Simulation summary

We ran r²SCAN on r²SCAN+rVV10 geometries on an O atom (in ClMoO2; bonded to Mo, and to Zr of the surface; O-Mo 1.77 Å, O-surface Zr 2.20 Å) of reacted MoO2Cl2 (split into ClMoO2 (on O and Zr) and Cl (on Zr)) on clean monoclinic ZrO₂(001) slab (coverage 0.93 per nm²) (remark: the surface is metastable, as it has a lower form; other products may be lower) and found that its Bader charge on O in the ground state is -0.95 e, its QTAIM charge of O in the presence of the core hole, including the hole's charge is -0.65 e and its number of electrons gained by the adsorbate on core-hole formation from Bader analysis, which overestimates the charge transfer is 0.40.